{"formula": "Mg₂Hg₃Te₃SSe", "sg": "C222₁, #20", "xc": "DFT-PBEsol", "formation enthalpy [eV/atom]": -0.5}
{"formula": "Co₇Pd₄Ni₅", "sg": "Pmm2, #25", "xc": "BLYP", "remark": "doubtful: it includes the strain energy of another functional's geometry", "formation enthalpy [eV/atom]": 0.1}